Calculated properties

## gas-phase reaction MoO2Cl2(SMe2) → MoO2Cl2 + Me2S
ωB97M(2)//PBE0-D3(BJ) results
remark: this method missed its lab check
BDE at 298 K: 58.6 kJ/mol

## an isolated pair of neutral N atoms, lowest electronic state found
scalar-relativistic r²SCAN results
E_HOMO at R = 0.25 Å: -3.55 eV
E_HOMO at R = 0.3 Å: -3.46 eV
E_HOMO at R = 0.35 Å: -3.41 eV
E_HOMO at R = 0.4 Å: -2.45 eV
E_HOMO at R = 0.45 Å: -3.85 eV
E_HOMO at R = 0.5 Å: -7.27 eV

## bare TiC(100), HfCl4 adsorbed on a full inhibitor layer of butanethiol (bound by BuSH → C4H9S* + H*; 2.5 per nm²), less one molecule per cell,, 1.21 nm² cell
rev-vdW-DF2//r²SCAN+rVV10 results
remark: not checked against measurements
molecular adsorption energy, E(surface + molecule) − E(surface) − E(molecule): -2.68 eV

## m-hafnium dioxide, fluorine-hydrogen pair (F(O)–H(i)), charge -1, spin 1/2, on the O site with 3 Hf at a mean 2.08 Å, about C1 symmetry, nucleus: Hf with 6 O at 2.10 to 2.20 Å and 1 F at 2.19 Å, with the most spin
HSE results
remark: this charge is never the stable one
∫(ρ↑ − ρ↓) dV over the atom's Voronoi cell: 0.240 electrons
PAW-sphere s spin population of the atom: 0.002 electrons
local p-channel spin population (PAW-sphere projection): 0.003 electrons
integrated d spin density inside the atomic PAW sphere: 0.204 electrons

## HfZrO4 (Pc), interstitial H, polar orthorhombic phase, Hf and Zr in alternate (001) planes, charge -1, C1 symmetry, local vibrational mode: the 2nd highest of 3
r²SCAN results
wave number within the harmonic approximation: 1301 cm^-1
harmonic frequency calculated in the 96-atom host supercell with one k-point: 1316 cm^-1
ω_harm (defect H → D): 942 cm^-1

## aqueous conversion of [Cd(H2O2)(OH)2(H2O)3] (octahedral, singlet, ligand bound by 1 OH, protonated at O and coordinated O) to [Cd(HO2)(OH)(H2O)3] (square pyramidal, singlet, ligand bound by 1 O, protonated at O), balanced by liquid water; ligand, in any protonation state: peroxide
ωB97M-V/SMD//B3LYP-D4 with 12 explicit outer waters and a learned potential's vibrations results
remark: not checked against measurements; unsure by about 10 kJ/mol; a species often fell apart among outer waters
standard Gibbs energy change at 25 °C: 14.0 kJ/mol

## CH2CNH* → CH2CN* + H* on the Si-terminated NiSi2(111) surface
optB88-vdW//rev-vdW-DF2 results
remark: not checked against measurements
ΔE of reaction with adsorbates at infinite separation: 0.31 eV

## wurtzite-structure AlN containing 8.33 at.% zinc and 8.33 at.% titanium relative to total cations, (0001) film, biaxial strain ε = -1%, one quasi-random cation arrangement in an Al40Zn4Ti4N48 cell
r²SCAN results
remark: not checked against measurements
ε_⊥(0) relative to c at fixed strain: 8.62
ε_∥(0) for E ∥ c at fixed strain: 11.10

## an isolated pair of neutral Ar and Rb atoms, lowest electronic state found, relative to the separate atoms
scalar-relativistic MP2 results
remark: not checked against measurements
two-body interaction energy at 2.6 Å separation: 0.721 eV
two-body interaction energy at 2.8 Å separation: 0.369 eV
two-body interaction energy at 3 Å separation: 0.198 eV
two-body interaction energy at 3.25 Å separation: 0.101 eV
two-body interaction energy at 3.5 Å separation: 0.058 eV

## gaseous Ru(dmpd)⁻, triplet, anion of: (2,4-dimethylpentadienyl)ruthenium
ωB97X-D3(BJ) results
Hirshfeld charge on Ru: -0.06 e
Hirshfeld charge on the 2,4-dimethylpentadienyl ligand: -0.94 e
Hirshfeld ρ_s(Ru): 1.80
Hirshfeld spin population on the 2,4-dimethylpentadienyl ligand: 0.20

## Ti-doped polar orthorhombic HfO2 (Pca2₁) with Ti on 6.25% of cation sites, biaxially strained (-2%) (001) film, single Hf30Ti2O64 SQS, coherent polarization reversal through the tetragonal structure
DFT-LDA results
remark: the same calculation in r2SCAN+rVV10 missed its lab check; real films switch at far lower fields
intrinsic E_c from the steepest slope of the path (forward): 20.0 MV/cm
theoretical intrinsic coercivity from the steepest slope of the polarization-reversal path, backward: 20.2 MV/cm

## Li single atom on divacancy-defective freestanding h-BN monolayer
HSE06+rVV10 on r²SCAN+rVV10 geometries results
remark: the same calculation in r2SCAN+rVV10 missed its lab check
adsorption energy at the most stable site, relative to the isolated atom (positive = bound): 4.70 eV
saddle-point energy for passing through, measured from the free-atom limit: -4.21 eV
energy change from an adatom on the pristine sheet to the most stable site: -4.56 eV
transition-state energy for passing through the sheet, relative to an adatom on the pristine sheet: -4.07 eV

## the fcc Al(111) / 7 atomic planes of N-terminated rock-salt TiN(111) / fcc Al(111) junction, listed from the bottom up, strained by up to 3.7%, close-packed rows parallel, the two leads aligned
PBEsol + Landauer transport results
remark: the same calculation in r2SCAN missed its lab check on sharp joins of pure metals; an idealized interface
areal resistance: 2.38 fΩ m²
mean electron reflection probability: 77.0 %
Landauer G/A: 0.3242 ×10¹⁵ S/m²

## beta-trisilicon tetranitride (P63/m), bismuth-for-silicon substitution (BiSi), N↑ − N↓ equivalent to 1 μB at q = 0 and 0 μB at q = -1, higher-lying local minimum at q = 0
HSE results
remark: it has rearranged away from the named sites; one charge is never the lowest (negative U); such energies were too low in their lab check
vertical photoluminescence energy for electron capture at charge 0: 3.08 eV
vertical photoionization energy for electron emission from charge state -1: 4.91 eV
vertical emission energy for radiative capture of a hole by the defect in charge state -1: 0.86 eV
vertical valence-band-to-defect transition energy, initial charge 0: 2.69 eV

## the 180° domain wall on (010) in polar orthorhombic (Pca21) Zr0.929Ce0.071O2, with the tetragonal pattern reversed and the polar layers in register, which is locally Pbca, one random arrangement of 168 sites
r²SCAN+rVV10 results
monodomain lattice parameter a: 5.291 Å
lattice constant b (of a single domain): 5.092 Å
c-axis lattice parameter (single domain): 5.114 Å

## amorphous hydrogenated silicon carbide (a-SiC:H) containing 42 at.% hydrogen (Si40C44H60 model), reaction Si-Si + H2 → Si-H + H-Si of one molecule with one Si-Si bond, at one 2.29 Å bond picked for a low transition state, with the attacked Si bonded to 2 C and 2 Si, and the leaving Si to 1 H, 2 C and 1 Si at angles of 94°, 107° and 116° to the bond
r²SCAN on r²SCAN+rVV10 geometries results
remark: not checked against measurements; the glass is a bond-switching model
ΔE(free molecule + empty glass → pre-reaction complex): 0.22 eV

## the gas-phase dissociation CoF(CO)2⁺ → Co(CO)2 + F⁺
ωB97M-V//ωB97X-D3(BJ) results
remark: not checked against measurements; the double hybrid and the other functionals disagree
D(0 K): 13.84 eV

## InGaZnO4 (P2/m), Tc on Ga's site, with its cations ordered, in its lowest form at each charge
HSE results
remark: the supercell may bias an open shell's anisotropy; not checked against measurements
formation energy change ΔE_form of the defect in charge state 0 for a -1.5% hydrostatic change in cell volume: 112 meV
formation energy change ΔE_form of the defect in charge state 0 for a +1.5% hydrostatic change in cell volume: -111 meV
strain-induced shift in formation energy under -2% in-plane biaxial strain on (001), charge state q = 0: 225 meV
strain-induced shift in formation energy under +2% in-plane biaxial strain on (001), charge state q = 0: -177 meV
change in defect formation energy at -1% strain under uniaxial stress along [100], charge state 0: -3 meV
change in defect formation energy at +1% strain under uniaxial stress along [100], charge state 0: 1 meV

## Li adatom on free-standing 1H-phase MoS2 monolayer under 2% biaxial tension with a top-face and a bottom-face S vacancy placed as close as possible
r²SCAN+rVV10 results
remark: this method missed its lab check; the path crosses beside the opening
saddle-point energy for passing through, measured from the free-atom limit: 1.33 eV
energy change on moving one Li atom from the bulk to the transition state for crossing the sheet: 2.95 eV
transition-state energy for passing through the sheet, relative to an adatom on the pristine sheet: 3.56 eV

## amorphous-phase HfOF2, reaction HfCl2* + F* + HCl(g) → HfCl3* + HF(g) at a top Hf atom (originally bonded to 6 F), 1.39 nm² slab cell
r²SCAN+rVV10 results
remark: not checked against measurements; one site of one small amorphous model
ligand uptake energy (negative = exothermic): 0.31 eV

## zinc-blende ZnSe (F-43m), cobalt at an interstitial site (Co(i))
HSE results
remark: a lower state may be missing; this method missed its lab check on levels
ZPL (e⁻ capture at q = +2): 1.93 eV
Franck–Condon relaxation energy on electron trapping by the +2 charge state: 0.62 eV
peak photon energy emitted if electron capture by the +2 charge state is radiative: 1.31 eV
free-to-bound emission linewidth at 300 K (electron capture in charge state +2): 0.43 eV

## clean NiAl(110) surface, O atom (bonded to 2 Al and Ni of the surface) of reacted CO2 (split into O (on Al and Ni) and CO (on Ni)), adsorbate coverage of 1.08 per nm²
RPBE ΔSCF on r²SCAN+rVV10 geometries results
remark: its lab check passed, but had no case like this; other products may be lower
Fermi-referenced O 1s XPS binding energy calibrated to a single measured peak: 529.78 eV

## diamond cubic elemental silicon (Fd-3m), divacancy (VSi–VSi), energetically preferred configuration in each charge state
DD-r²SCAN results
remark: the spin is unsure
donor level (1+/0) above E_v: 0.15 eV
pressure coefficient of ε(+1/0) − E_V: -23 meV/GPa
rate of change with pressure of E_C − E_T for the (+1/0) level: 6 meV/GPa

## O interstitial solute at the 64° (8 -9 1 12)/(3 2 -5 -18) asymmetric GB in hcp-Ru, MLFF-screened site, rank 3 out of 159 counting from the most stable, areal solute concentration 0.8 atoms/nm²
RPBE results
remark: not checked against measurements
ΔE_seg (reference: solute at its most stable site in bulk Ru, negative = favourable): -2.31 eV